Compound  Case  Theory  B-O Wiberg bond order (bond to the leaving group)  Intrinsic atomic orbital charge on the central B [e]  Intrinsic atomic orbital charge on the leaving O [e]
third intermediate in the aqueous cleavage of the B-O bond of B(OH)2-OB(OH)2 (a cluster model of B2O3) by water  3 further explicit waters, in pure water, associative path; at this point: adduct  ωB97M-V/SMD//B3LYP-D4  0.48  0.92  -0.65